Relaxed structures from a DFT study of the reaction N-GaMe2* + NH3 + NH3 → N-GaMe(NH2)* + CH4 + NH3 (co-reactant's ligand exchange; following N-H* + GaMe3 → N-GaMe2* + CH4; the grafted Ga is bonded to one N and one NH2 of the surface) on β-Si3N4(0001) with 6.0 NH2 and 6.0 NH per nm²

They can include metastable forms, forms that only their symmetry keeps from distorting, and reference structures, such as a clean host or a free molecule. Many lattices were held, and may come from another functional. Learned potentials proposed many of the starting structures, and made any amorphous part.

A slab (1 C, 1 Ga, 49 H, 70 N and 45 Si atoms), relaxed in r2SCAN+rVV10 with the first 60 atoms held:
166
Lattice="13.1581 0 0 -6.5791 11.3953 0 0 0 27.5" pbc="T T F"
H 10.907 0.976 6
H 6.859 1.361 6
H 1.971 1.461 6
H 4.328 4.775 6
H 0.28 5.159 6
H 8.55 5.26 6
H -2.251 8.573 6
H 6.859 8.958 6
H 1.971 9.058 6
H 4.546 1.866 6.36
H -0.657 2.727 6.36
H 9.268 3.005 6.359
H -2.033 5.664 6.36
H 5.922 6.525 6.36
H 2.69 6.803 6.359
H 4.546 9.463 6.36
H -0.657 10.323 6.36
H -3.89 10.602 6.359
N 8.772 0 7.197
Si 10.487 0.212 7.197
Si 7.731 1.378 7.197
Si 1.52 2.207 7.197
N -0.203 2.392 7.197
N 4.609 2.426 7.197
N 8.752 2.779 7.197
N 2.193 3.798 7.197
Si 3.908 4.011 7.197
Si 1.152 5.177 7.197
Si 8.099 6.006 7.197
N -1.97 6.225 7.197
N 6.376 6.19 7.197
N 2.173 6.577 7.197
N -4.386 7.597 7.197
Si -2.672 7.809 7.197
Si 7.731 8.975 7.197
Si 1.52 9.804 7.197
N -0.203 9.989 7.197
N 4.609 10.023 7.197
N -4.406 10.375 7.197
N 4.386 0 8.649
N 10.985 1.02 8.649
N 1.97 1.372 8.649
N 6.782 1.406 8.649
Si 5.059 1.591 8.649
Si -1.152 2.42 8.649
Si 9.251 3.586 8.649
N -2.193 3.798 8.649
N 4.406 4.818 8.649
N 0.203 5.205 8.649
N 8.549 5.171 8.649
Si -1.52 5.39 8.649
Si 5.427 6.218 8.649
Si 2.672 7.384 8.649
N 4.386 7.597 8.649
N -2.173 8.617 8.649
N 1.97 8.969 8.649
N 6.782 9.003 8.649
Si 5.059 9.188 8.649
Si -1.152 10.017 8.649
Si -3.908 11.183 8.649
Si 10.504 0.189 10.101
Si 7.746 1.392 10.097
Si 1.505 2.211 10.097
N -0.218 2.396 10.091
N 4.62 2.417 10.088
N 8.762 2.795 10.094
N 2.194 3.801 10.127
Si 3.914 4 10.099
Si 1.157 5.188 10.099
Si 8.086 6.012 10.101
N -1.965 6.212 10.093
N 6.358 6.192 10.1
N 2.183 6.588 10.093
N 8.765 7.604 10.127
Si -2.672 7.798 10.1
Si 7.722 8.992 10.121
Si 1.509 9.808 10.088
N -0.213 9.984 10.09
N 4.618 9.996 10.123
N -4.404 10.389 10.088
N 2.198 11.394 10.128
N 10.994 1.001 11.546
N 1.962 1.381 11.544
N 6.803 1.423 11.549
Si 5.086 1.574 11.532
Si -1.166 2.41 11.549
Si 2.679 7.395 11.545
N 1.952 8.968 11.544
Si -1.165 9.995 11.544
Si -3.896 11.207 11.53
Si 9.244 3.611 11.556
N -2.194 3.801 11.646
N 4.411 4.797 11.56
N 0.215 5.226 11.554
N 8.532 5.182 11.553
Si -1.508 5.39 11.557
Si 5.421 6.209 11.566
N -2.158 8.591 11.551
N 6.796 9.037 11.599
Si 5.068 9.203 11.638
N -2.178 11.39 11.608
N 4.387 7.594 11.666
N -0.146 2.435 12.919
N 4.556 2.411 12.915
N 8.748 2.748 12.943
N 6.421 6.206 12.949
N -2.008 6.255 12.943
N 2.183 6.519 12.942
N -0.161 10.026 12.934
N -4.352 10.35 12.913
Si 10.499 0.223 13.015
Si 7.725 1.388 13.014
Si 1.541 2.201 13.008
Si 3.903 3.978 12.996
Si 1.143 5.148 13.012
Si 8.117 6.019 13.017
Si -2.685 7.825 13.018
Si 1.529 9.858 12.951
N 4.516 10.02 13.041
N -4.386 7.601 13.141
Si 7.773 9.008 13.056
N 8.776 0.022 13.173
N 2.199 3.794 13.171
H 4.126 1.778 13.592
H 9.53 2.659 13.599
H -0.478 3.124 13.596
H -2.449 5.626 13.618
H 2.968 6.412 13.582
H -3.602 10.318 13.603
H -0.493 10.728 13.598
H 6.009 6.722 13.732
H 1.779 7.944 14.257
N 10.908 1.238 14.353
N 6.721 1.289 14.42
N 2.101 1.378 14.419
N 0.149 5.086 14.419
N 8.69 5.206 14.428
N -2.269 8.733 14.42
N 2.013 8.934 14.394
H 1.832 0.411 14.55
H 11.889 1.462 14.453
H 6.029 2.017 14.541
N 4.388 4.772 14.453
H -0.551 5.805 14.54
H 8.409 4.245 14.569
H 5.388 4.863 14.597
H -1.307 8.945 14.629
N 7.076 9.207 14.605
Ga 4.04 9.203 14.735
H 6.566 10.078 14.711
H 4.379 6.662 14.894
H 6.51 8.449 14.989
H 10.522 0.939 15.237
N 4.763 7.539 15.243
H -2.831 8.566 15.243
H 1.533 9.285 15.219
H 7.235 1.129 15.278
H 2.011 1.905 15.278
H 3.948 4.374 15.275
H 0.629 4.873 15.283
H 8.627 5.75 15.278
H 4.726 7.473 16.256
C 4.014 10.284 16.403
H 3.17 10.98 16.457
H 4.932 10.851 16.579
H 3.899 9.586 17.24

A slab (1 C, 1 Ga, 49 H, 70 N and 45 Si atoms), relaxed in r2SCAN+rVV10 with the first 60 atoms held:
166
Lattice="13.1581 0 0 -6.5791 11.3953 0 0 0 27.5" pbc="T T F"
H 10.907 0.976 6
H 6.859 1.361 6
H 1.971 1.461 6
H 4.328 4.775 6
H 0.28 5.159 6
H 8.55 5.26 6
H -2.251 8.573 6
H 6.859 8.958 6
H 1.971 9.058 6
H 4.546 1.866 6.36
H -0.657 2.727 6.36
H 9.269 3.005 6.359
H -2.033 5.664 6.36
H 5.922 6.525 6.36
H 2.689 6.803 6.359
H 4.546 9.463 6.36
H -0.657 10.323 6.36
H -3.89 10.602 6.359
N 8.772 0 7.197
Si 10.487 0.212 7.197
Si 7.731 1.379 7.197
Si 1.52 2.207 7.197
N -0.203 2.392 7.197
N 4.609 2.426 7.197
N 8.752 2.779 7.197
N 2.193 3.798 7.197
Si 3.908 4.011 7.197
Si 1.152 5.177 7.197
Si 8.099 6.006 7.197
N -1.97 6.225 7.197
N 6.376 6.191 7.197
N 2.173 6.577 7.197
N -4.386 7.597 7.197
Si -2.672 7.809 7.197
Si 7.731 8.975 7.197
Si 1.52 9.804 7.197
N -0.203 9.989 7.197
N 4.609 10.023 7.197
N -4.406 10.375 7.197
N 4.386 0 8.649
N 10.985 1.02 8.649
N 1.97 1.372 8.649
N 6.783 1.406 8.649
Si 5.059 1.591 8.649
Si -1.152 2.42 8.649
Si 9.251 3.586 8.649
N -2.193 3.799 8.649
N 4.406 4.818 8.649
N 0.203 5.205 8.649
N 8.549 5.171 8.649
Si -1.52 5.389 8.649
Si 5.427 6.218 8.649
Si 2.672 7.384 8.649
N 4.386 7.597 8.649
N -2.173 8.617 8.649
N 1.97 8.969 8.649
N 6.782 9.003 8.649
Si 5.059 9.188 8.649
Si -1.152 10.017 8.649
Si -3.908 11.183 8.649
N 8.773 0 10.133
Si 10.494 0.2 10.102
Si 7.739 1.39 10.102
Si 1.506 2.208 10.101
N -0.219 2.392 10.094
N 4.617 2.413 10.094
N 8.76 2.792 10.095
N 2.193 3.799 10.132
Si 3.915 3.998 10.101
Si 1.159 5.189 10.101
Si 8.086 6.007 10.101
N -1.961 6.211 10.094
N 6.361 6.19 10.094
N 2.18 6.591 10.093
N -4.386 7.598 10.133
Si -2.664 7.797 10.102
Si 7.738 8.988 10.102
Si 1.506 9.804 10.103
N -0.218 9.989 10.091
N 4.617 10.009 10.095
N -4.398 10.389 10.094
N 4.384 0.001 11.642
N 10.994 0.999 11.557
N 1.951 1.375 11.555
N 6.795 1.424 11.555
Si 5.076 1.587 11.554
Si -1.163 2.408 11.555
Si 9.246 3.601 11.556
N -2.193 3.797 11.648
N 4.415 4.798 11.555
N 0.216 5.22 11.556
N 8.532 5.175 11.555
Si -1.505 5.385 11.555
Si 5.418 6.205 11.555
Si 2.669 7.402 11.552
N 4.388 7.595 11.646
N -2.165 8.599 11.555
N 1.949 8.972 11.558
N 6.795 9.019 11.557
Si 5.074 9.182 11.555
Si -1.163 10.008 11.551
Si -3.912 11.198 11.554
N -0.155 2.428 12.935
N 4.559 2.447 12.937
N 8.757 2.724 12.938
N -2.017 6.248 12.938
N 6.425 6.223 12.936
N 2.193 6.508 12.931
N -0.157 10.037 12.926
N 4.549 10.041 12.937
N -4.398 10.32 12.938
Si 10.477 0.226 13.02
Si 7.724 1.364 13.019
Si 1.538 2.208 13.017
Si 3.9 4.021 13.016
Si 1.148 5.156 13.015
Si 8.119 6.009 13.017
Si -2.677 7.824 13.019
Si 7.727 8.96 13.018
Si 1.535 9.811 13.027
N 8.774 0.004 13.188
N 2.195 3.795 13.184
N -4.382 7.598 13.184
H 4.129 1.813 13.612
H 9.517 2.674 13.618
H -0.492 3.114 13.613
H -2.447 5.615 13.615
H 2.967 6.432 13.594
H 6.088 6.907 13.615
H 4.133 9.407 13.619
H -3.635 10.267 13.614
H -0.502 10.715 13.607
H 1.774 7.945 14.294
N 10.94 1.126 14.418
N 6.712 1.299 14.419
N 2.098 1.372 14.422
N 4.342 4.931 14.417
N 0.149 5.1 14.424
N 8.679 5.173 14.422
N -2.225 8.724 14.422
N 2.002 8.932 14.426
N 6.716 8.894 14.419
H 1.794 0.415 14.544
H 11.922 1.352 14.508
H 6.029 2.038 14.524
H 8.37 4.219 14.548
H 5.323 5.141 14.543
H -0.539 5.832 14.543
H -1.241 8.925 14.544
H 6.045 9.643 14.532
H 10.558 0.777 15.287
H 7.197 1.116 15.287
H 2.021 1.901 15.281
H 3.913 4.616 15.277
H 0.64 4.89 15.283
H 8.606 5.704 15.28
H -2.639 8.396 15.285
H 7.206 8.702 15.283
Ga 1.747 9.436 16.168
H 8.839 0.544 16.463
H 0.562 7.291 16.709
N 0.948 8.117 17.139
C 2.345 11.046 17.085
H 3.399 10.934 17.361
H 1.774 11.204 18.003
H 0.722 8.17 18.119
